Computed values

clean (010) face of orthorhombic NiSi (Pnma, shortest axis b), Co atom (bonded to H and 6 C, and to 2 Si of the surface) of intact adsorbed CoCp2, adsorbate coverage of 0.89 per nm²
functional: r2SCAN ΔSCF on r2SCAN+rVV10 geometries
remark: not checked against measurements; the thin slab distorts; the surface is metastable, as it has a lower form; partly dissociated, with a bond stretched by over 18%; a bond of the surface opens; less sure for a transition metal in a compound
core-level Co 2p3/2 binding-energy shift (relative to Co bonded to 7 C in gaseous CoCp(CO)2, after adding the adsorbate-free surface's work function): -3.07 eV
initial-state part of the Co 2p3/2 shift (relative to Co bonded to 7 C in gaseous CoCp(CO)2, after adding the adsorbate-free surface's work function): 0.13 eV
final-state (screening) part of the Co 2p3/2 shift (relative to Co bonded to 7 C in gaseous CoCp(CO)2, after adding the adsorbate-free surface's work function): -3.20 eV

amorphous SiO2 with 4.1 Si-CH3 per nm², one impact of a neutral 25 eV Xe atom, incident along the normal, on a line that passes 0.98 Å from H 1.2 Å above the top and 1.54 Å from H 1.4 Å above the top, slab at 0 K, depths below the host's highest atom, negative above it
functional: r2SCAN molecular dynamics
remark: the total energy wasn't well conserved; one trajectory, not a mean; a learned potential made the glass
kinetic energy of the projectile (at 77.5 fs): 8.87 eV
kinetic energy of the projectile (at 226.7 fs): 3.95 eV
kinetic energy of the projectile (at 437.9 fs): 1.23 eV
kinetic energy of the projectile (at 639.8 fs): 0.79 eV
kinetic energy of the projectile (at 882.4 fs): 0.90 eV

tetragonal germanium oxide, Cd dopant on a Ge site, global-minimum configuration found for each charge state
functional: HSE06 hybrid DFT
remark: the supercell may bias an open shell's anisotropy; not checked against measurements
slope of the formation energy with tensile biaxial strain in the (001) plane (charge -1, Fermi level at the valence band top): -269 meV/%
slope of the formation energy with tensile strain under uniaxial stress along [100] (charge -1, Fermi level at the valence band top): -74 meV/%

InN (P63mc), wurtzite structure, in shear on (0001) along [1-100], other stresses relaxed
functional: r2SCAN meta-GGA
distance between the In-N neighbours that the load stretches most (at 0% shear strain): 2.171 Å
distance between the In-N neighbours that the load stretches most (at 1.4% shear strain): 2.171 Å
distance between the In-N neighbours that the load stretches most (at 3.5% shear strain): 2.171 Å
distance between the In-N neighbours that the load stretches most (at 7% shear strain): 2.173 Å
distance between the In-N neighbours that the load stretches most (at 10.5% shear strain): 2.176 Å
distance between the In-N neighbours that the load stretches most (at 14% shear strain): 2.181 Å

zincblende boron phosphide (F-43m), interstitial Ni atom, charge-neutral
functional: HSE06 (partly with r2SCAN force constants) + T-matrix
remark: not checked against measurements
lowest resonant phonon-scattering frequency (sharp or broad, from the scattering phase shifts): 2.9 THz

sinoite (disilicon dinitride oxide), complex of an Al dopant on a Si site and a P dopant on a Si site, global-minimum configuration found for each charge state
functional: DD-r2SCAN
remark: not checked against measurements
transition level above valence band (+1/0): 1.10 eV
pressure coefficient of the transition level's height above the valence band (+1/0): 14 meV/GPa
pressure coefficient of the transition level's depth below the conduction band (+1/0): 49 meV/GPa

bare GaN(10-10), ordered monolayer of the carboxylic acid C3H6O2 (R-COOH → RCOO* + H*, R = ethyl, H* on a surface anion), 2.43 molecules per nm², 2 per cell
functional: rev-vdW-DF2
remark: this kind of calculation missed its lab check; such changes were mostly too negative
change in work function on coating (the step in the vacuum level, with no band bending): -1.38 eV

In-Ga-Zn oxide (amorphous, 2:1:3 metal atomic ratio), O atom (bonded to 1 In and 3 Zn; 2.91 Å from the defect) at an O vacancy holding two H (charge 0; as two H on metals; the missing O was bonded to 4 In; nearest metals In at 2.2 Å, In at 2.3 Å, In at 2.4 Å, In at 2.8 Å and Zn at 3.0 Å)
functional: LAK on r2SCAN geometries
remark: such values missed their lab check; a learned potential made the glass
quadrupole coupling C_Q of ¹⁷O: -1.93 MHz

tetragonal strontium titanium oxide, Ti-site vacancy, total magnetic moment 1 μB for q = -3 and 0 μB for q = -4
functional: HSE06 hybrid DFT
remark: one charge is never the lowest (negative U); depends on the cell's size; may include a distortion of the host itself
mass-weighted displacement ΔQ between the charge states (-3/-4): 3.47 amu^½ Å
largest displacement of an atom between the charge states (-3/-4): 0.31 Å

bilayer of PtSSe (Se-Pt-S from the bottom) on PtSe2 in AbC CaB stacking, stacking listed bottom to top, anions in uppercase, layers strained to a common in-plane lattice constant
functional: DFT-LDA
remark: not checked against measurements
energy relative to AbC AbC stacking: 142.51 meV per unit cell
interlayer spacing between the facing atomic planes: 3.653 Å
electrostatic potential step (vacuum above minus below): -666.5 mV

a-In-Ga-O (cation ratio In:Ga = 2:1), Ga atom (neighbours O at 1.81, 1.82 and 1.89 Å; H at 1.65 Å; nearest metal In at 3.30 Å; 1.65 Å from the defect) at an O vacancy holding two H (charge 0; as two H on metals; the missing O was bonded to 2 In and 1 Ga; nearest metals Ga at 1.9 Å, In at 2.0 Å, In at 2.1 Å, In at 3.4 Å and In at 3.8 Å)
functional: LAK ΔSCF on r2SCAN geometries
remark: not checked against measurements; a learned potential made the glass; the structure isn't a minimum in HSE06; includes a lasting rearrangement of the glass
core-level Ga 2p binding-energy shift (relative to its element's mean in the defect-free film): -0.23 eV

reaction MoCp2Cl2* → MoCp2Cl* + Cl* on Mo(110) precovered with 9.1 NH per nm², slab cell with a surface area of 1.75 nm²
functional: optB88-vdW//rev-vdW-DF2
remark: the same calculation in rev-vdW-DF2 missed its lab check on clean surfaces' barriers; the layer rearranges into a higher form than its reference, and a lower one may exist; an adsorbed state may be short-lived; the layer has a lower arrangement that the search missed
activation barrier from the adsorbed reactant: 0.07 eV

Re diffusion in bulk fcc Rh
functional: RPBE
remark: the same calculation in r2SCAN missed its lab check; not relaxed in its magnetic state
activation energy including any defect formation: 4.20 eV

cluster of 6 Mg atoms on the 2×1-reconstructed Si(100) surface with one H adsorbed on each dimer atom, lowest-energy isomer identified, without surface reaction
functional: DFT (PBEsol)
remark: the same calculation in r2SCAN+rVV10 missed its lab check; a larger cell may hold a lower, longer shape; rests on an intact structure that is metastable against reacting with the surface
energy per atom relative to the bulk metal: 0.98 eV
binding energy per atom against free atoms (positive if bound): 0.74 eV

shorted metal-ferroelectric-metal structure of Pca2_1 Hf0.5Zr0.5O2(111) with Ru(0001) as top and bottom electrodes, 6 cation planes thick, ordered alloy, hcp Ru strained to fit the film, abrupt single-domain model, polarization counted from cubic fluorite, with V in place of all the outermost cations and 1/2 O added for each outermost cation at its top interface, polarized toward the top interface
functional: r2SCAN+rVV10
remark: not checked against measurements; the film became distorted at an interface
out-of-plane polarization in the film's middle as a share of the bulk's: 130 %

In-Ga-Zn oxide (amorphous, 2:3:1 metal atomic ratio), O atom (bonded to 3 In and 1 Ga at 2.07 to 2.13 Å), defect-free, melt-quenched sample 6
functional: HSE06 on r2SCAN geometries
remark: such values missed their lab check; a learned potential made the glass
quadrupole coupling C_Q of ¹⁷O: -2.45 MHz

formation of Ti5Si3(s) + 23 CH3NCH2(g) + 20 SiH3I(g) + 16 H2(g) from 5 TiI4(g) + 23 SiH3N(CH3)2(g)
functional: CCSD(T) with measured sublimation enthalpies and rev-vdW-DF2's formation energy of the solid
reaction enthalpy at 298 K: 31.79 eV

hexagonal La2O3 (P-3m1), Hf on La's site next to a vacancy of O, in its lowest form at each charge
functional: DD-r2SCAN
remark: not checked against measurements
lowest principal value of the elastic dipole (positive if it expands the crystal) (charge +1, Fermi level at the valence band top): -7.0 eV
middle principal value of the elastic dipole (positive if it expands the crystal) (charge +1, Fermi level at the valence band top): -4.9 eV
highest principal value of the elastic dipole (positive if it expands the crystal) (charge +1, Fermi level at the valence band top): 0.2 eV

unsupported 4-cation-layer slab model of the brookite TiO2 (111) surface, indexed with a = 9.2 Å, b = 5.4 Å, c = 5.1 Å, coverage of 4 HF per 74 Å² on each surface
functional: PBEsol on r2SCAN+rVV10 geometries
remark: not checked against measurements; these methods wrongly put other TiO2 phases below rutile
energy relative to the bulk rutile (P42/mnm) phase and free HF at 0 K: -148.6 meV per cation
energy of the crystal that it was cut from relative to the bulk rutile (P42/mnm) phase: -41.9 meV per cation

adsorbate-free Cu (111) facet, O atom (bonded to C; O-C 1.14 Å) of intact adsorbed Ni(CO)4, adsorbate coverage of 1.14 per nm²
functional: r2SCAN ΔSCF on r2SCAN+rVV10 geometries
remark: its lab check passed, but had no case like this; a charge-transfer final state, so the main line may lie higher
core-level O 1s binding energy (from the Fermi level, calibrated to one measured line): 533.51 eV

gas-phase protolysis Pt(CH3)3Cp + HCOOH → Pt(HCOO)(CH3)3 + CpH
functional: r2SCAN-D4//ωB97X-D3(BJ)
remark: the same calculation in ωB97M-V missed its lab check on transition metals' reaction enthalpies
reaction enthalpy at 298 K: 33.5 kJ/mol

Nb4N3 (I4/mmm), Cl at a vacancy trap on the Nb sublattice, lowest in energy of the symmetry-distinct Nb sites
functional: RPBE on rescaled r2SCAN geometries
remark: not checked against measurements
log10 of the vacancies per host atom needed to trap half of the Cl (100 °C): -35.9
log10 of the vacancies per host atom needed to trap half of the Cl (400 °C): -20.3
log10 of the vacancies per host atom needed to trap half of the Cl (800 °C): -13.1

tantalum mononitride (TaN) (P-6m2), Cl at a vacancy trap on the Ta sublattice
functional: RPBE on rescaled r2SCAN geometries
remark: not checked against measurements; the small cell strains the interstitial, raising its energy
log10 of the vacancies per host atom needed to trap half of the Cl (100 °C): -73.6
log10 of the vacancies per host atom needed to trap half of the Cl (400 °C): -41.0
log10 of the vacancies per host atom needed to trap half of the Cl (800 °C): -25.8

amorphous Al2SiO5, reaction Al-O + H2 → Al-H + H-O of one molecule with one Al-O bond, at one 1.76 Å bond picked as typical, with the attacked Al bonded to 4 O, and the leaving O to 3 Al at angles of 114° and 128° to the bond, with the molecule beside it, before it reacts
functional: r2SCAN+rVV10
remark: a learned potential made the glass
Bader charge of the attacked Al: 2.49 e
Bader charge of the leaving O: -1.66 e
Bader charge of the molecule's attacking H: -0.03 e
Bader charge of the transferred H: 0.02 e